Simulation summary

Crystal  Space group  System  Theory  Remark  Result  experimental value
dissociation of adsorbed CH$_{2}$C(O)CHC into adsorbed CHC(O)CHC and H on Mo(110)  -  -  rev-vdW-DF2  this method missed its lab check  activation barrier from the adsorbed reactant 0.81 eV  -
gas-phase reaction Co(CO)2(NO)(SMe2) → Co(CO)(NO)(SMe2) + CO  -  -  PBE0-D3(BJ)  -  Co-C distance to the leaving ligand in the reactant 1.794 Å; total Wiberg-Mayer bond order to the leaving ligand 0.74; relaxed force constant of the bond that breaks 240 N/m; Bader charge on the leaving ligand in the reactant -0.20 e; electronic dissociation energy to unrelaxed fragments 175 kJ/mol  -
hydroxylated monoclinic HfO$_{2}$($\bar{1}$11) slab with a terminal OH density of 2.3 nm⁻² and a bridging OH density of 2.3 nm⁻²  -  reaction O-H* + HfCl4 → O-HfCl3* + HCl, in-plane cell area 1.31 nm², pressure of the gas 10 Pa  transition-state theory on HSE06-D3(BJ)//r2SCAN+rVV10  r2SCAN+rVV10 missed its lab check on sticking probabilities; the saddle may be that of another motion; with estimated vibrations  log10 of the net rate per site in s⁻¹, ignoring competing reactions (150 °C) 2.4; log10 of the net rate per site in s⁻¹, ignoring competing reactions (250 °C) 4.1; log10 of the net rate per site in s⁻¹, ignoring competing reactions (350 °C) 4.1; log10 of the net rate per site in s⁻¹, ignoring competing reactions (450 °C) 4.0  -
gaseous SiCl2(NMe2)⁻  -  singlet, anion of: dichloro(dimethylamido)silicon  ωB97X-D3(BJ)  -  shortest Si-Cl distance (center to ligand) 2.211 Å; longest Si-Cl distance (center to ligand) 2.256 Å; Si-N distance 1.773 Å; Cl-Si-Cl angle 95 degrees; smallest Cl-Si-N angle 98 degrees; largest Cl-Si-N angle 99 degrees  -
pristine Ir(111)  -  C atom (in C9H15Pt; bonded to 3 H and Pt; C-Pt 2.04 Å; one of 2 alike) of the adsorbed product of the step Pt(MeCp)Me3 → C9H15Pt* + H* (Pt(MeCp)Me3 dissociates at a C-H bond of the ring's methyl), areal coverage of 0.98 per square nanometer  r2SCAN+rVV10  the product may have lower forms  bond length C-H 1.09 Å; height above the adsorbate-free surface's top heavy atom 5.8 Å  -
one Bi atom on free-standing monolayer 1H-MoS2 with a vacancy of one Mo and three of its S neighbours (cut from the upper face)  -  -  r2SCAN+rVV10  not checked against measurements; leaving the opening costs more  barrier to pass through the sheet from where it lands (from above) 1.68 eV; barrier to pass through the sheet from where it lands (from below) 1.61 eV  -
gas-phase ion-pair formation e⁻ + SnMe3(dmp) → SnMe3⁻ + dmp⁺ (rearranged) + e⁻  -  dmp: 3-dimethylaminopropyl  ωB97M-V//ωB97X-D3(BJ)  not checked against measurements  thermochemical threshold energy at 0 K 6.33 eV  -
a-InGaZnO$_{4}$ at a low density of 5.24 g/cm³  -  O atom (bonded to 2 Ga; to 2 Ga and 1 Zn without the defect; 2.39 Å from the defect) at interstitial H (charge +1; as a hydroxyl; nearest metals Zn at 2.5 Å, In at 2.7 Å, Ga at 3.2 Å, Ga at 3.4 Å and Zn at 3.5 Å)  LAK on r2SCAN geometries  such values missed their lab check; a learned potential made the glass  quadrupole coupling C_Q of ¹⁷O -4.70 MHz  -
second transition state in the aqueous cleavage of the Si-O bond of Si(CH3)2F-OSiH3 (a cluster model of a low-k organosilicate) by OH⁻  -  3 further explicit waters, etchant at 1 mol/L, associative path; at this point: Si-O breaks  ωB97M-V/SMD//B3LYP-D4  -  Si-O Wiberg bond order (bond to the leaving group) 0.20; intrinsic atomic orbital charge on the central Si 1.74 e; intrinsic atomic orbital charge on the leaving O -1.03 e  -
Ti4P3  I-43d  -  optB88-vdW//rev-vdW-DF2  not checked against measurements  harmonic free energy of formation at 200 °C (from solid Ti and black phosphorus) -1.156 eV/atom; harmonic free energy of formation at 300 °C (from solid Ti and black phosphorus) -1.151 eV/atom; harmonic free energy of formation at 400 °C (from solid Ti and black phosphorus) -1.146 eV/atom  -
amorphous In-Ga-Zn oxide (In:Ga:Zn = 1:2:1)  -  O atom (bonded to 1 In, 2 Ga and 1 Zn at 1.85 to 2.24 Å) (the higher in coupling of 2 such), defect-free, quenched sample 1  r2SCAN  such values missed their lab check; a learned potential made the glass; the sign means little, as η is near 1  quadrupole coupling C_Q of ¹⁷O 2.85 MHz; field-gradient asymmetry η 0.97  -
amorphous SiO$_{2}$ bearing 4.1 OH groups per square nanometer  -  Cl atom (in a molecule with no bond to the surface; bonded to Si; accepting an H bond from O; one of 3 alike) of intact adsorbed Si(nPr)Cl3, areal coverage of 0.69 per square nanometer  r2SCAN on r2SCAN+rVV10 geometries  one small patch, and a learned potential made the glass; the surface is metastable, as it has a lower form  Bader charge of Cl (ground state) -0.74 e; Bader charge of Cl (with the core hole, counting its charge) 0.02 e; adsorbate's gain of Bader electrons with the core hole (which overstates the charge transfer) 0.06; range of the initial-state Cl 2p3/2 shifts over the like atoms (highest less lowest) 0.32 eV  -
amorphous oxide of In and Ga in the atomic ratio 1:2  -  Ga atom (neighbours O at 1.79, 1.80, 1.93 and 1.96 Å; nearest metal Ga at 3.05 Å; 2.15 Å from the defect) at an O vacancy (charge +2; the missing O was bonded to 1 In and 2 Ga; nearest metals In at 1.9 Å, Ga at 2.0 Å, Ga at 2.1 Å, In at 3.3 Å and In at 3.4 Å)  r2SCAN  such values missed their lab check; a learned potential made the glass; includes a lasting rearrangement of the glass; the sign means little, as η is near 1  quadrupole coupling C_Q of ⁷¹Ga 28.2 MHz; field-gradient asymmetry η 0.89  -
fluorite-type AuGa$_{2}$  -  -  RPBE  -  lattice constant a 6.2821 Å  a = 6.07 Å (fluorite type (C1))
2H-WS$_{2}$  -  palladium at the tungsten position (Pd$_\text{W}$), each chemical potential set to the energy per atom of the pure element  HSE06  a hybrid suits this metal reservoir poorly; not checked against measurements  formation energy with Fermi level in mid gap 4.92 eV; most stable charge with Fermi level in mid gap -1 e; formation energy with Fermi level at valence band top (charge 0) 5.06 eV; formation energy with Fermi level at valence band top (charge -1) 5.71 eV; formation energy with Fermi level at valence band top (charge -2) 7.14 eV  -
BCl$_{3}$ on an initially clean (100) surface of Si$_{0.5}$Ge$_{0.5}$ with tilted (buckled) dimers in a p(2×2) arrangement  -  coverage 0.82 per nm², reacted: split into BCl2 (on Ge) and Cl (on Si), 1 B-Cl bond opened  HSE06-D3//r2SCAN+rVV10  the same calculation in r2SCAN+rVV10 missed its lab check; one random arrangement of the alloy; other products may be lower  reactive adsorption energy from the gas (negative if exothermic) -2.04 eV  -
perovskite compound SrTiO$_{3}$  -  film with -0.5% biaxial strain in the (111) plane, P$\bar{1}$ symmetry, pseudocubic frame with a ≤ b ≤ c, single-domain state at constant strain and 0 K  r2SCAN+rVV10 with PBEsol's Born charges and ε∞  this method missed its lab check; a very soft mode makes the permittivity uncertain normal to the film; functionals disagree over twofold along one direction; functionals disagree on whether it's polar; its symmetry isn't settled; omits the quantum motion that keeps real SrTiO3 non-polar  lower bound on the mean static permittivity 1700; lower bound on the static permittivity normal to the film 2300; lower bound on the static permittivity along a 1800; lower bound on the static permittivity along b 1900; lower bound on the static permittivity along c 1400  -
splitting of a free LaOBr molecule into neutral LaO and Br fragments  -  -  r2SCAN-D4//ωB97X-D3(BJ)  not checked against measurements  bond dissociation energy at 0 K 4.41 eV  -
gaseous WCp2H⁺  -  triplet, cation of: bis(cyclopentadienyl)hydridotungsten  PBE0-D3(BJ)//ωB97X-D3(BJ)  the singlet is spin-contaminated, so the true gap is probably about twice this  electronic energy of the singlet relative to the triplet 0.29 eV  -
interstitial H atom in the vicinity of the a-HfO$_{2}$/a-InGa$_{3}$Zn$_{2}$O$_{8}$ interface  -  d = 6.0 Å from interface 2 into a-HfO$_{2}$, bonding: 1 O (q = +1), 2 Hf (q = -1)  HSE06  one site in one model  net spin moment (charge state -1) 0.00 μB; length of the H atom's shortest bond, to Hf (charge state -1) 1.94 Å; intrinsic atomic orbital (IAO) charge of the H atom (charge state -1) -0.28 e  -
O interstitial in amorphous In-Ga-Zn-O (In:Ga:Zn = 2:3:1)  -  peroxide site, bond lengths at q = 0: O–In 2.10 and 2.13 Å on one end, O–Ga 1.91 Å and O–In 2.33 Å on the other, E$_{F}$ = E$_{C}$, μ_O = ½E(O$_{2}$)  DD-PBE0  a learned potential made the glass; not checked against measurements, and a related check on crystals missed; one site in one model  formation energy (charge 0) 1.04 eV; formation energy (charge -2) -1.83 eV  -
the gas-phase dissociation GeH2(vinyl)⁻ → GeH2⁻ + C2H3  -  -  ωB97M-V//ωB97X-D3(BJ)  not checked against measurements  dissociation energy at 0 K 3.06 eV  -
gaseous MoH2  -  name: molybdenum dihydride  ωB97M-V//ωB97X-D3(BJ)  -  Mo 5s share of the extra electron's orbital in the relaxed anion 51 %; Mo 4d share of the extra electron's orbital in the relaxed anion 47 %; root-mean-square radius of the extra electron's orbital in the relaxed anion 1.8 Å  -
free-standing (110) film of 10 cation layers cut from zinc blende (F-43m) AlN  -  Miller indices referred to a 4.4 × 4.4 × 4.4 Å cell, 2×2 surface cell, 5 H$_{2}$O adsorbed per 54 Å² cell on each surface  one-shot HSE06 on r2SCAN+rVV10 orbitals and geometries  not checked against measurements; sensitive to the arrangement of H  change in ionisation energy from the bare film (from the bulk band edge, mean of both faces) 0.20 eV  -